| Compound | Symmetry | Method | Remark | Energy of formation [eV/atom] | measured |
|---|---|---|---|---|---|
| ordered Ta0.5Nb0.5Pd | P4/mmm | DFT-HSE06 | - | -0.37 | - |
| Zn2GeSiN4 | I-4 | PET-MAD-S 1.6 (machine-learned potential) | - | -0.68 | - |
| ZnCu6Mo | P4/mmm | MACE-MPA-0 (machine-learned potential) | - | 0.17 | - |
| In2SSe2 | I41md | PET-OMat-S (machine-learned potential) | - | -0.52 | - |
| CdPb4STe4 | R3m | DFT-HSE06 | - | -0.46 | - |
| WMoV2O10 | P-4 | HSE06+D3(BJ) | not the ground state | -2.20 | - |
| Cu2HgSiSeTe3 | Cm | DFT (LDA) | - | -0.12 | - |
| Pt2SrB2C | I4/mmm | DFT-PBEsol | - | -0.51 | - |
| Sr5N2S2 | C2/m | DFT-r2SCAN | - | -1.42 | - |
| BaLiAs | P4/nmm | DFT-HSE06 | - | -1.14 | - |
| Mg2SiGeBi4 | I-4 | r2SCAN+rVV10 | - | 0.10 | - |
| NaN3 | R-3m | DFT (LDA) | - | -0.32 | formation enthalpy 21.3 kJ/mol (298 K) |
| PtMgAs | F-43m | DFT-PBEsol | - | -0.59 | - |
| InAg3 | P63/mmc | DFT (LDA) | doubtful: it includes the strain energy of another functional's geometry | -0.05 | - |
| Li2MgSnSe2Te2 | C2 | PET-OMat-S (machine-learned potential) | - | -0.81 | - |
| MgSe2 | Pnnm | PET-OMat-S (machine-learned potential) | - | -0.80 | - |
| SrLaCo | Cmcm | DFT (LDA) | - | -0.02 | - |
| ordered In0.5Ga0.5S | Pmn21 | DFT-PBEsol | - | -0.56 | - |
| GeSb2S4 | R-3m | r2SCAN+rVV10 | - | -0.29 | - |
| Cd2CsBO3Cl2 | R32 | DFT-PBEsol | - | -1.71 | - |
| NbHf3N3 | R3m | r2SCAN+D3(BJ)-ATM | - | -1.46 | - |
| InVPF6 | P3 | DFT (LDA) | doubtful: it includes the strain energy of another functional's geometry | -2.13 | - |
| NbCsI6 | R-3m | r2SCAN+D3(BJ) | - | -1.06 | - |
| GaW4Ge | P4/mmm | MACE-MPA-0 (machine-learned potential) | - | 0.15 | - |